- NiCuAuSe (P21/m): r2SCAN+rVV10 formation enthalpy -0.15 eV atom⁻¹
- ZrF2 (P63/mmc): r2SCAN+rVV10 magnetic moment 0.00 μ_B/atom
- RbScCl3 (P63/mmc): HSEsol computed VBM–CBM gap 1.10 eV
- Rb9Pt2C4I5 (C2/m): r2SCAN+rVV10 G-modulus 9 GPa, Young's modulus 23 GPa